Calculated properties

KO$_3$TiTl [P2$_1$/m, #11] / r2SCAN meta-GGA / E$_{form}$: -2.34 eV per atom
CdCu$_2$S$_3$SeSn [Cm, #8] / r2SCAN meta-GGA / average volume per atom: 22.0 Å3/atom
Nb$_5$O$_{16}$Ru$_3$ [P1, #1] / r2SCAN meta-GGA / modulus of rigidity: 83 GPa / E: 218 GPa
Rb2ZnSiH6 [P63mc] / r2SCAN meta-GGA / modulus of rigidity: 4 GPa / E: 10 GPa